Calculated properties

* C3H2CuN7 (P21/c): r²SCAN+rVV10 hole density of states mass 17 m_e, effective density of valence states at 300 K 1.8e+21 per cm³, distance to the next valence band 0.00 eV
* GeN2Br2 (C2/m): r²SCAN+rVV10 hole density of states mass 8.9 m_e, effective density of valence states at 300 K 6.7e+20 per cm³, distance to the next valence band 1.34 eV